Computed values

rigid-ion Morse (force field) predicts that quartz-type GeO2 has a lowest optical phonon frequency at Γ (imaginary shown as negative) of 103.0 cm^-1.

MACE-MPA-0 (machine-learned potential) predicts that Ru6AgNi (P-6m2) has a lowest optical phonon frequency at Γ (imaginary shown as negative) of 72.15 cm^-1.

PET-OMAD-S (machine-learned potential) predicts that LiC6 (P6/mmm) (+1.5% biaxial strain in the (0001) plane) has a lowest optical phonon frequency at Γ (imaginary shown as negative) of 332.8 cm^-1.

DFT-PBE gives 2H-GaSb (-1.5% uniaxial strain along [0001]) a lowest optical phonon frequency at Γ (imaginary shown as negative) of 34.36 cm^-1.

MACE-MPA-0 (machine-learned potential) predicts that WTaSi2 (Pmc2_1) has a lowest optical phonon frequency at Γ (imaginary shown as negative) of 48.69 cm^-1.

DFT-PBE gives RbOH (Cmcm) (+2% biaxial strain in the (001) plane, other dimensions held) a lowest optical phonon frequency at Γ (imaginary shown as negative) of -72.86 cm^-1.

DFT-PBEsol gives trigonal Te (+1.5% uniaxial strain along [1-100]) a lowest optical phonon frequency at Γ (imaginary shown as negative) of 80.69 cm^-1.

PET-OMAD-S (machine-learned potential) gives TlGaTe2 (R-3m) a lowest optical phonon frequency at Γ (imaginary shown as negative) of 54.15 cm^-1.

DFT-PBEsol predicts that HfSnSe4 (Imma) has a lowest optical phonon frequency at Γ (imaginary shown as negative) of 12.99 cm^-1.

PET-OMat-S+D3(BJ) (machine-learned potential) gives In2AlSbAs2 (P3m1) (-0.8% biaxial strain in the (0001) plane) a lowest optical phonon frequency at Γ (imaginary shown as negative) of 29.70 cm^-1.

DFT-PBEsol gives hexagonal CrSi2 (+3% uniaxial strain along [0001], other dimensions held) a lowest optical phonon frequency at Γ (imaginary shown as negative) of 201.3 cm^-1.

DFT-PBE predicts that CaTiO3 (R3m) has a lowest optical phonon frequency at Γ (imaginary shown as negative) of 52.56 cm^-1.